{"formula": "CsSrF3 (cesium strontium fluoride)", "sg": "No. 221", "case": "sulfur replacing fluorine (S_F), 1/21 substitution", "xc": "RS-DDH", "theoretical gap between filled and empty levels [eV]": 4.603, "net spin moment of the cell [μB]": 1, "largest spin moment on one atom [μB]": 0.793}
{"formula": "Ni8Cu", "sg": "I4/mmm", "xc": "GGA-PBEsol", "lowest optical phonon at the zone centre (negative if imaginary) [cm⁻¹]": 180.2}